r2SCAN+rVV10 run on tin disulfide (SnS2) (space group P-3m1, No. 164), 1T polytype, in shear on (0001) along [2-1-10], other stresses relaxed (remark: the indices depend on the axes' setting, which may be turned 180° about c from the usual one) finished: gap between the layers (at 7.8% shear strain) = 3.097 Å, gap between the layers (at 8.8% shear strain) = 3.112 Å, gap between the layers (at 10.5% shear strain) = 3.136 Å